Computed values

When Ge on Zr's site next to Nb on Zr's site in monoclinic ZrO2 (space group P21/c) (charge 0, spin 1/2, about C1 symmetry, nucleus: Nb with 7 O at 1.94 to 2.30 Å, part of the defect, 3.88 Å from the atom with the most spin) is calculated with HSE06 (remark: transition-metal guests' couplings missed their lab check; this charge is never the stable one), the ⁹³Nb isotropic hyperfine coupling constant is -8.79 MHz and the axial part (A∥ − A_iso)/2 of the niobium-93 hyperfine tensor is 1.81 MHz.
We ran TASK on r²SCAN geometries on cubic SrTiO3 (Pm-3m) with Sn on 6.25% of the Ti sites (1.0×10²¹ cm⁻³) (periodic array of neutral dopants, at the undoped r2SCAN lattice, no spin-orbit coupling) (remark: not checked against measurements; forms that distort the whole host were lower) and found that its zone-folding-corrected conduction-band group velocity relative to the undoped band's, at the Fermi level that one electron per dopant would give is 1, its spectral weight of the unfolded conduction band at the hypothetical E_F for n = N_dopant is 68 %, its Sn-projected weight of the conduction band at the E_F expected for one electron per dopant is 0.0 % and its host CB weight on the substitution site before doping (at E_F for one electron per dopant) is 6.0 %.
When an In atom (neighbours O at 2.09, 2.12, 2.16, 2.24, 2.35 and 2.44 Å; nearest metal Zn at 3.07 Å) in amorphous In-Zn oxide (In:Zn = 1:5) (defect-free, quenched sample 6) is calculated with LAK ΔSCF on r²SCAN geometries (remark: not checked against measurements; a learned potential made the glass), the XPS chemical shift ΔE_b of the In 3d level relative to its mean in the defect-free film is -0.01 eV.
When a Co-on-Hf substitution in HfZrO₄ (space group Pc) (polar o-phase, (001) planes stacked Hf/Zr/Hf/Zr, q = -2, spin state S = 3/2, local symmetry ~C1) is calculated with r²SCAN on HSE06 geometries, the sum of Co atomic spin populations is 2.71 electrons, the sum of Hf atomic spin populations is 0.01 electrons, the sum of O atomic spin populations is 0.27 electrons and the sum of Zr atomic spin populations is 0.02 electrons.
When Ag on Zn's site next to interstitial H in wurtzite ZnO (space group P63mc) (in its lowest form at each charge) is calculated with HSE06 (remark: not checked against measurements), the P_min (q = +1, E_F at VBM), lowest principal value of the elastic dipole tensor P_ij (P > 0 for expansion) is 7.0 eV, the middle principal elastic dipole moment at charge +1, Fermi level at VBM (sign convention: positive expands the crystal) is 13.6 eV and the largest eigenvalue of the defect force-dipole tensor at charge +1, with the Fermi level at the valence band edge (positive when the defect expands the lattice) is 15.9 eV.
When the reaction Ru(CH3C(CH)C(CH2)CH3)* → Ru* + CH3C(CH)C(CH2)CH3* on Al/Ru-terminated RuAl(110) is calculated with harmonic transition-state theory on RPBE//rev-vdW-DF2, the log10 k_f(200 °C) in s⁻¹ is 4.5, the log10 k_f(300 °C) in s⁻¹ is 6.0, the log10 k_f(400 °C) in s⁻¹ is 7.0 and the log10(k_rev/s⁻¹) at 300 °C, per site at unit coverages is 7.8.
We ran RPBE on r²SCAN geometries on vacancy-mediated Rh diffusion in ZrC (space group Fm3̄m) (replacing carbon, with a carbon-site vacancy as its partner) (remark: not checked against measurements) and found that its vacancy–solute binding energy, positive for attraction is 0.30 eV.
When monolayer PtSe2 on a polar monolayer of CuBiP2Se6 (√3×√3 on 1×1 cells, rotated by 30°, the polar layer strained to fit, the polar layer's dipole towards PtSe2, which lies on its side with the Cu) is calculated with r²SCAN+rVV10 (remark: not checked against measurements), the conduction band offset ΔE_c (PtSe₂ minus polar layer) is -0.646 eV and the conduction band minimum of PtSe₂ relative to the vacuum level below the polar layer is -4.504 eV.
When O-vacancy defect near the interface of an amorphous Hf₀.₅Zr₀.₅O₂ film on amorphous SiO₂ (0.3 Å into the amorphous Hf0.5Zr0.5O2 from interface 1, total charge 0, reaction: the O vacancy + H2 → 2 H on its cations) is calculated with HISS + transition-state theory with a kT/h prefactor (remark: one path at one site in one model; the H2 is bound to the site; not checked against measurements), the log10(k_rev/s⁻¹) with zero-point energy correction at 125 °C is -4.9 and the log10(k_rev/s⁻¹) with zero-point energy correction at 400 °C is 2.6.
When thermal ALD of Pt on Pt(111) from Pt(acac)2, then NH3 (doses: 10 Pa for 2 s then 100 Pa for 10 s, with 5 s purges, acac: acetylacetonate) is calculated with a mean-field microkinetic model on optB88-vdW//rev-vdW-DF2 (worse than guessing on published processes) (remark: this model missed its lab check; the model has no sink for the precursor's carbon, so any that stays limits growth), the lowest deposition temperature within the ALD window, scanned from 50 to 400 °C is 325 °C.
When an isolated Au atom adsorbed on graphene at +3% biaxial strain is calculated with r²SCAN+rVV10 (remark: this method missed its lab check on metal adatoms), the adsorption energy relative to the free atom (negative = bound) is -0.564 eV.
When gaseous Nb(O)HEt2⁻ (doublet, rearranged, anion of: diethylhydridooxoniobium) is calculated with ωB97X-D3(BJ), the r(Nb-O) is 1.727 Å, the shortest d(Nb–H) is 1.877 Å and the shortest d(Nb–C) is 2.224 Å.
When P on Ge's site with added H near the interface of pseudomorphic Si0.5Ge0.5 on Si(001) (3.5 angstroms inside the Si₀.₅Ge₀.₅ from interface 1) is calculated with r2SCAN (remark: one site in one model; the passivant doesn't stay bonded at the defect; not checked against measurements), the final-minus-initial energy of the passivation reaction, exchanging atoms with molecular H₂, at E_F = E_v + E_g/2 of Si₀.₅Ge₀.₅ is 0.91 eV.
When Si-rich a-SiN:H (13% H) containing one added Ni atom (in charge state +1, E_F = (E_VBM + E_CBM)/2, averaged over the most favourable site per cell) is calculated with DD-PBE0 on r²SCAN geometries (remark: not checked against measurements; the glass is a bond-switching model; the glass settled further in some cells), the solution energy relative to a free nickel atom is -2.22 eV.
When the reaction SiHCl3* → SiHCl2* + Cl* on Si-terminated tetragonal MoSi2(112) precovered with 14.5 F per nm² (1.24 nm² cell) is calculated with harmonic transition-state theory on RPBE//rev-vdW-DF2 (remark: the surface itself rearranges; the layer has a lower arrangement that the search missed; the layer rearranges into a higher form than its reference, and a lower one may exist; may include a further rebuilding of the surface; the reactant is unbound in this method, so this means little), the log10 k_f(200 °C) in s⁻¹ is -32.0, the log10 k_f(300 °C) in s⁻¹ is -24.4 and the log10 k_f(400 °C) in s⁻¹ is -19.0.
We ran r²SCAN+rVV10//rev-vdW-DF2 on the reaction Ni(iPr-amd)2* → Ni(CH3CH(CH2)NC(CH3)NCH(CH3)CH3)(iPr-amd)* + H* on Al/Ni-terminated NiAl(110) precovered with 21.9 Ni per nm² (1.64 nm² cell, iPr-amd: N,N'-diisopropylacetamidinate) (remark: the same calculation in rev-vdW-DF2 missed its lab check on clean surfaces' barriers; may include the slab's own magnetism; the barrier may be far too high, as the path may not begin at the reactant's lowest pose; the surface itself rearranges; the program warned about an electronic state) and found that its activation energy from the adsorbed reactant is 1.49 eV.